DFT results

- TiS (I41md): PBEsol+DMFT largest lasting moment of a d shell in the paramagnet 0.000 μB, largest instantaneous moment of a d shell 1.584 μB
- VMnFe4 (F-43m), using the VMoFe4 cell parameters: PBEsol+DMFT largest lasting moment of a d shell in the paramagnet 3.523 μB, largest instantaneous moment of a d shell 3.695 μB
- 3R-Nb2CS2, +0.8% [11-20] uniaxial strain: PBEsol+DMFT largest lasting moment of a d shell in the paramagnet 0.055 μB, largest instantaneous moment of a d shell 1.662 μB, mass enhancement of the quasiparticles 1.046
- La3RhAl3Sn2 (P-62m): PBEsol+DMFT largest lasting moment of a d shell in the paramagnet 0.033 μB, largest instantaneous moment of a d shell 1.206 μB, mass enhancement of the quasiparticles 1.014
- MnFe2Si (Fm-3m), -1% biaxial strain in the (001) plane: PBEsol+DMFT largest lasting moment of a d shell in the paramagnet 2.642 μB, largest instantaneous moment of a d shell 2.994 μB
- NiP (Pnma), using the RuP cell parameters: PBEsol+DMFT largest lasting moment of a d shell in the paramagnet 0.070 μB, largest instantaneous moment of a d shell 1.031 μB, mass enhancement of the quasiparticles 1.186
- TiSb3P (Pm), +3% [010] uniaxial strain: PBEsol+DMFT largest lasting moment of a d shell in the paramagnet 0.337 μB, largest instantaneous moment of a d shell 1.672 μB, mass enhancement of the quasiparticles 1.216
- CaYCo2Al (Imm2): PBEsol+DMFT largest lasting moment of a d shell in the paramagnet 0.244 μB, largest instantaneous moment of a d shell 1.417 μB, mass enhancement of the quasiparticles 1.375
- TaTiCo6 (Pmm2), (001)-plane biaxial strain: -1%: PBEsol+DMFT largest lasting moment of a d shell in the paramagnet 0.348 μB, largest instantaneous moment of a d shell 1.616 μB, mass enhancement of the quasiparticles 1.578
- MnNi2Ga3 (P4/mmm): PBEsol+DMFT (remark: not the ground state) largest lasting moment of a d shell in the paramagnet 2.880 μB, largest instantaneous moment of a d shell 3.207 μB
- NiSe2 (P63mc): PBEsol+DMFT largest lasting moment of a d shell in the paramagnet 0.063 μB, largest instantaneous moment of a d shell 1.002 μB, mass enhancement of the quasiparticles 1.101
- BaAl2V2O8 (P-3), using the BaAl2Zr2O8 cell parameters: PBEsol+DMFT largest lasting moment of a d shell in the paramagnet 0.967 μB, largest instantaneous moment of a d shell 1.532 μB
- K2FeFCl4 (P4/mmm): PBEsol+DMFT (remark: not the ground state) largest lasting moment of a d shell in the paramagnet 4.769 μB, largest instantaneous moment of a d shell 4.790 μB
- ZrNbSi2Bi2 (P4mm), -1.2% [001] uniaxial strain: PBEsol+DMFT largest lasting moment of a d shell in the paramagnet 0.081 μB, largest instantaneous moment of a d shell 1.740 μB, mass enhancement of the quasiparticles 1.040
- InFeIr2 (Pm-3m): PBEsol+DMFT largest lasting moment of a d shell in the paramagnet 2.896 μB, largest instantaneous moment of a d shell 3.060 μB
- Fe5Ga2Sn (I4/mmm): PBEsol+DMFT largest lasting moment of a d shell in the paramagnet 2.444 μB, largest instantaneous moment of a d shell 2.683 μB
- La4MnPdN4 (Cmmm): PBEsol+DMFT largest lasting moment of a d shell in the paramagnet 4.060 μB, largest instantaneous moment of a d shell 4.169 μB
- Fe2Pt5Zn (I4/mmm), using the Fe2Ni5Zn cell parameters: PBEsol+DMFT largest lasting moment of a d shell in the paramagnet 0.951 μB, largest instantaneous moment of a d shell 1.940 μB, mass enhancement of the quasiparticles 1.790
- Co4In3Sn2Sb (P3m1): PBEsol+DMFT largest lasting moment of a d shell in the paramagnet 0.338 μB, largest instantaneous moment of a d shell 1.418 μB, mass enhancement of the quasiparticles 1.534
- RuCo6 (C2/m): PBEsol+DMFT largest lasting moment of a d shell in the paramagnet 0.588 μB, largest instantaneous moment of a d shell 1.580 μB, mass enhancement of the quasiparticles 1.882
- NiIr2Se4 (C2/m): PBEsol+DMFT largest lasting moment of a d shell in the paramagnet 0.452 μB, largest instantaneous moment of a d shell 1.047 μB, mass enhancement of the quasiparticles 1.649
- VSn3S4Te4 (P3m1): PBEsol+DMFT largest lasting moment of a d shell in the paramagnet 2.065 μB, largest instantaneous moment of a d shell 2.670 μB
- HfZrTi2V2Ru2 (P-4m2): PBEsol+DMFT (remark: not the ground state) largest lasting moment of a d shell in the paramagnet 1.978 μB, largest instantaneous moment of a d shell 2.573 μB
- V3Al (Pm-3n), +0.5% biaxial strain in the (001) plane: PBEsol+DMFT largest lasting moment of a d shell in the paramagnet 0.436 μB, largest instantaneous moment of a d shell 1.938 μB, mass enhancement of the quasiparticles 1.400